| formula | symmetry | theory | result | lab value |
|---|---|---|---|---|
| CrRh9Ir2 | P4/mmm | r2SCAN | number of electrons in occupied 3d states per Cr atom 4.9; centroid of the occupied Cr 3d PDOS (EF = 0) -2.23 eV; number of electrons in occupied 4d states per Rh atom 8.1; centroid of the occupied Rh 4d PDOS (EF = 0) -3.20 eV; number of electrons in occupied 5d states per Ir atom 7.8; centroid of the occupied Ir 5d PDOS (EF = 0) -3.52 eV | - |
| Ba3PdAs4 | Immm | r2SCAN+rVV10 | solar-weighted absorptance of an optically thick sample 65 %; T_lum (film thickness 10 nm) 43 %; spectral width of the hyperbolic regime 0.00 eV; ⟨ε2^inter⟩ (800–2500 nm) 6.7 | - |
| C4H13N3NiO6V2 | P-1 | r2SCAN+rVV10 | net magnetization 0.086 T | - |
| ferroelectric orthorhombic hafnium oxide | - | r2SCAN | bulk modulus B 222 GPa | HfO2 (PbCl2 type, Pnma): bulk modulus = 340 GPa |
| ScMnRh2 | P4/mmm | r2SCAN | real part ε1 of the complex permittivity for 633 nm light -1.6; imaginary part of the dielectric function at 633 nm 16 | - |
| Sr2Pd3Ga4Al | P-4m2 | r2SCAN | ε2 at 3 eV excluding the intraband (Drude) term 5.4; ε2 at 5 eV excluding the intraband (Drude) term 5.0 | - |
| V4Fe2N | Fd-3m | r2SCAN | volume dependence of the magnetic moment, ∂ln m/∂ln V 2.46; bulk modulus B 200 GPa | - |
| PbLuAuS3 | Cmcm | r2SCAN | n-type DOS effective mass 1.5 m₀; effective density of states for electrons at T = 300 K 4.6e+19 per cm³; ΔE to next CB 0.00 eV; mh 0.52 m₀; hole DOS effective mass 0.68 m₀; effective density of states in the valence band at 300 K 1.4e+19 per cm³ | - |